DFT results

| crystal | system | theory | remark | result |
|---|---|---|---|---|
| O-site vacancy in 5:1 In:Zn amorphous oxide (cation atomic ratio) | 174-atom supercell, sample 4 | HISS | a learned potential made the glass; not checked against measurements; corrected for the glass's own relaxation | long-range migration barrier from the deepest site (charge +2) 1.78 eV |
| gas-phase dissociative electron attachment e⁻ + Ru(iPrCp)2 → Ru(iPrCp) + iPrCp⁻ | - | B2GP-PLYP-D3(BJ)//ωB97X-D3(BJ) | not checked against measurements | thermochemical threshold energy at 0 K 4.62 eV |
| the aqueous cleavage of the Si-N bond of SiF3-NHSiH3 (a cluster model of silicon nitride) by HF | 3 further explicit waters, etchant at 1 mol/L, associative path | DLPNO-CCSD(T)/CBS//B3LYP-D4 plus ωB97M-V/SMD solvation | this method missed its lab check | Gibbs energy of the reactant complex relative to the separated reactants (25 °C) 31.1 kJ/mol; Gibbs energy of the first transition state relative to the separated reactants (Si-F forms and 2 H transfers, 25 °C) 41.8 kJ/mol; Gibbs energy of the first intermediate relative to the separated reactants (adduct, 25 °C) 10.3 kJ/mol; Gibbs energy of the second transition state relative to the separated reactants (2 H transfers, 25 °C) 11.1 kJ/mol; Gibbs energy of the second intermediate relative to the separated reactants (adduct, 25 °C) -22.8 kJ/mol; Gibbs energy of the third transition state relative to the separated reactants (Si-O forms, 25 °C) -9.7 kJ/mol |
| amorphous mixed oxide of indium, gallium and zinc in the atomic proportions 4:1:1 | O atom (bonded to 3 In and 1 Ga at 1.87 to 2.28 Å), defect-free, melt-quenched sample 2 | r²SCAN with semicore states | such values missed their lab check; a learned potential made the glass | quadrupole coupling C_Q of ¹⁷O 3.45 MHz |
| solid Zr(C6H10NO2)2(OtBu)2 (C6H10NO2 has SMILES CC([O-])=CC(=O)N(C)C) | molecular solid in C2/c, primitive cell of 2 formula units, assumed to pack like the corresponding titanium compound | rev-vdW-DF2 | - | mean Zr-O bond length 2.099 Å; shortest intermolecular H-H contact 2.27 Å; shortest intermolecular O-C contact 3.20 Å; shortest intermolecular C-H contact 2.95 Å; shortest intermolecular Zr-C contact 4.04 Å |
| glassy InGaZnO4 | Zn atom (bonded to 4 O; 3.73 Å from the defect) at interstitial H (charge -1; as a hydroxyl; nearest metals Zn at 2.4 Å, Zn at 2.4 Å, Zn at 2.5 Å, In at 2.7 Å and Ga at 2.8 Å) | HSE06 on r²SCAN geometries | such values missed their lab check; a learned potential made the glass; metals trap two of the electrons, and in HSE06 such forms are almost never as stable as charge +1; includes a lasting rearrangement of the glass | quadrupole coupling C_Q of ⁶⁷Zn 23.7 MHz |
| gaseous ZrClBr2 | name: dibromochlorozirconium | PBE0-D3(BJ)//ωB97X-D3(BJ) | not checked against measurements; a ground state's spin is unsure | adiabatic electron affinity 1.48 eV; anion vertical detachment energy 1.77 eV |
| the gas-phase dissociative ionization e⁻ + Se(SH)2 → Se(SH) + SH⁺ + 2 e⁻ | - | PBE0-D3(BJ)//ωB97X-D3(BJ) | not checked against measurements | thermochemical threshold energy at 0 K 12.54 eV |